At the PBE level, SmZnSi (space group P4/nmm) shows an enthalpy of formation of -0.5 eV/atom.

According to LDA (VWN), Mn2OS (space group R-3m) (spins alternating (10-10) planes) (remark: doubtful: it includes the strain energy of another functional's geometry) has an energy referenced to the solution from a ferromagnetic initial guess of 69.73 meV per Mn atom.